DFT results

| Compound | Symmetry | Case | Functional | Remark | Result |
|---|---|---|---|---|---|
| urea phase IV (CH4N2O) | - | external pressure of 0.5 GPa | PET-MAD-S 1.6+D3(BJ) (machine-learned potential) | without LO-TO splitting | highest zone-center phonon frequency 3606 cm-1 |
| orthorhombic CoIr2Ta | #38 | - | MACE-MPA-0 (machine-learned potential) | - | volume 14.2 Å³/atom |
| tetragonal VTaCu6Te8 | #115 | ε_biax = +3% in the (110) plane | HSE06 | - | strain normal to the (110) plane -1.458 % |
| tetragonal MnRb2I4 | #139 | - | MACE-MPA-0 (machine-learned potential) | not the ground state | volume 45.0 Å³/atom |